Computed values

When CaHg2 (P6/mmm) is calculated with r2SCAN meta-GGA, the unscreened plasma energy of free electrons is 5.24 eV, the least unscreened plasma energy over polarisations is 4.79 eV, the lowest plasmon is 2.24 eV, the width of clear window above plasmon is 0.00 eV, the plasmonic quality −ε1/ε2 at 633 nm is 0.81 and the sunlight absorbed by an opaque piece is 33 %.